crystal, case, method, remark, result
α-cristobalite SiO2(101) with 4.9 single silanols per nm², "W atom (in F4W; bonded to 4 F, and to 2 O of the surface) of the adsorbed product of the step O-H* + O-WF5* → (O)2WF4* + HF (earlier: WF6 binds at O-H and loses F as HF), coverage 0.61 per nm²", r²SCAN+rVV10, the product may have lower forms, smallest bond length d(W–F) 1.85 angstrom; max. W-F bond distance 1.87 angstrom; length of the W-O bond to the substrate 1.86 angstrom; height z (z = 0 at the top heavy atom of the adsorbate-free surface) 1.0 angstrom
non-crystalline In–Ga–Zn oxide with [In]:[Ga]:[Zn] = 2:1:2, "Zn atom (neighbours O at 1.95, 1.95, 2.01 and 2.08 Å; nearest metal Zn at 3.18 Å; 2.48 Å from the defect) at interstitial H (charge +1; as a hydroxyl; nearest metals Zn at 2.5 Å, Zn at 2.5 Å, Ga at 2.5 Å, In at 2.7 Å and In at 3.2 Å)", r2SCAN, "not checked against measurements; a learned potential made the glass; without the cell's charged background, about 0.2 eV higher per unit of positive charge; with the core hole its sign may differ", "initial-state Zn 1s core-level shift (CLS) from the mean Zn binding energy in the defect-free film 0.32 eV; Zn 1s binding energy shift in the initial-state approximation, relative to the same atom without the defect 0.52 eV"
orthorhombic Hf0.5Zr0.5O2 between W(001) electrodes with 6.0 more O per nm², "interstitial F (2.5 Å into the orthorhombic Hf0.5Zr0.5O2 from the electrode's outer plane that the polarization points towards; nearest its centre are F at 0.0 Å, Zr at 2.1 Å and Zr at 2.1 Å) in a stack", PBEsol on r²SCAN geometries, "atoms' shifts narrowly missed their lab check; one small model of the interface; the stack has a lower, rebuilt form; includes a wider rearrangement of the stack", initial-state O 1s BE shift due to the defect for the atom with the higher of 2 distinct values 2.8 Å from its center 0.42 eV; defect-induced initial-state ΔEB(O 1s) for one atom at a distance of 2.9 Å from the defect center -0.07 eV; defect-induced initial-state ΔEB(W 4f) for one atom at a distance of 3.0 Å from the defect center 0.04 eV; defect-induced initial-state ΔEB(O 1s) for one atom at a distance of 3.1 Å from the defect center 0.00 eV; defect-induced initial-state ΔEB(O 1s) for one atom at a distance of 3.2 Å from the defect center -0.05 eV; defect-induced initial-state ΔEB(Hf 4f) for one atom at a distance of 3.3 Å from the defect center -0.05 eV
the aqueous equilibrium [Ti(OH)4(H2O)2] + C6H15NO3 ⇌ [Ti(C6H13NO3)(OH)2] + 4 H2O, "ligand, in any protonation state: triethanolamine", PBE0-D3(BJ)/SMD//B3LYP-D4 with no outer waters, "not checked against measurements, and ωB97M-V/SMD's mean absolute error on binding constants is 9.3 log units", log K at 25 °C 15.2